[r2SCAN+rVV10] monoclinic Cs₃NaCd₄Te₆ [No. 5]: magnetic moment = 0.0 μB/atom
[DFT-r2SCAN] tetragonal LaNi₂B₂C [No. 139], (110) surface plane, no spin: surface energy γ = 1.5 J m-2
[DFT-HSE06] monoclinic Ag₁₄RhI₃F₁₂ [No. 12]: calculated band gap E_g = 0.4 eV
[DFT-r2SCAN] orthorhombic BaSc₂Te₄ [No. 62], (100) surface plane: ionisation energy = 4.2 eV
[r2SCAN (on a learned potential's structures, which DFT didn't relax again where its forces were small, with any size correction from that potential's own relaxations)] 4H-BaMnO₃, ion: Cu, by: interstitial, directions: 1 (remark: here with no correction for the supercell's size): E_m (Cu_i, lowest-barrier path) = 2.70 eV
[HSE06+D3] MgCd2ZnTe4 [I-4]: calculated band gap E_g = 2.3 eV
[DFT-HSE06] rhombohedral Y₆RuO₁₂ [No. 148]: calculated smallest direct gap = 1.08 eV
[r2SCAN+rVV10] rhombohedral TiSi₆(BH₄)₄F₂₄ [No. 146]: magnetic moment = 0.0 μB/atom